Computed values

NH2 adsorbed on Ru(0001) precovered with 1.3 chd per nm², 1.59 nm² cell, chd: 1,3-cyclohexadiene; r2SCAN+rVV10//rev-vdW-DF2 (remark: the same calculation in rev-vdW-DF2 missed its lab check on clean surfaces; the search may have missed a lower arrangement of the layer); formation energy (against NH3(g) and H2(g)) -0.67 eV